Calculated properties

Fe2CoNi (P4/mmm), (110) surface, 6.8 Å film / LDA / net magnetic moment: 1.62 μB/atom
TiTaGe2Si2 (F222) / SevenNet-l3i5 (machine-learned potential) / shear modulus (Hill average): 78.14 GPa / Young's modulus (Hill average): 200.3 GPa / Poisson's ratio (Hill average): 0.281 / longitudinal speed of sound in a polycrystal: 5.778 km/s / transverse speed of sound in a polycrystal: 3.187 km/s / elastic Debye temperature: 424.3 K
rhombohedral C3 Ge1 Si3 Sn1 (11-20) (R3m, #160), 6.7 Å film / PBE / calculated band gap: 0.23 eV
orthorhombic Ge1 Hf1 Si1 Zr1 (Pmn2_1, #31) / PBE / density of states within about 0.2 eV of the Fermi level: 0.214 states/eV per atom
alpha-diarsenic triselenide, 2D sheet, 1 layer / PBE+D3(BJ) / ionization energy: 5.25 eV
β-ZrSi (Cmcm), (010) surface, 19.9 Å film / PBEsol / density of states within about 0.2 eV of the Fermi level: 0.577 states/eV per atom
monoclinic lithium metaniobate (LiNbO3) (C2/m, #12) / PBEsol / mean distance from Nb to its 6 nearest neighbours: 1.986 Å
monoclinic Ag1 P2 Sb1 Se6 (C2, #5), 2D sheet, 2 layers / r²SCAN+rVV10 / mean electron effective mass: 0.51 m_e